Relaxed structures from a DFT study of the gas-phase ligand exchange TaH3(CH3O)2 + BH3 → TaH4(CH3O) + BH2OCH3

They can include metastable forms and fragments. Learned potentials proposed many of the starting structures.

The reactants' complex (1 B, 2 C, 12 H, 2 O and 1 Ta atoms, singlet), relaxed in ωB97X-D3(BJ):
18
pbc="F F F"
Ta -0.451 -0.559 0.352
C -1.15 2.367 1.497
H -1.536 2.829 0.574
H -1.929 2.409 2.275
H -0.269 2.931 1.842
O -0.799 1.031 1.253
C 2.541 -1.644 -0.143
H 3.332 -0.978 0.238
H 2.557 -1.628 -1.246
H 2.739 -2.67 0.205
O 1.289 -1.218 0.324
H -1.793 -1.652 -0.004
H -0.894 -1.546 1.74
H -0.39 -1.096 -1.601
B -0.709 0.105 -1.835
H 0.225 0.823 -1.478
H -1.095 0.211 -2.96
H -1.668 0.284 -1.032
